DFT results

With r2SCAN+U, we obtain for KCuIn2O4 in P-3m1 a formation enthalpy of -1.7 eV/atom.
With r²SCAN, we obtain for Ti3N5 in I4/m a formation enthalpy of -1.4 eV/atom.
With r²SCAN, we obtain for InSiSe in R-3m a formation enthalpy of -0.4 eV/atom.
With r²SCAN, we obtain for TbGaF4 in Cm a formation enthalpy of -3.5 eV/atom.
With vdW-DF-cx, we obtain for Mg8GeSb in Pmmm a formation enthalpy of -0.1 eV/atom.
Calculations on GaO in P4_2/m with r²SCAN yield a formation enthalpy of -1.7 eV/atom.
Calculations on Ca10Sc2N7 in P-3m1 with r²SCAN yield a formation enthalpy of -1.1 eV/atom.
With r²SCAN, we obtain for Sm2Zr3O9 in C2 a formation enthalpy of -3.7 eV/atom.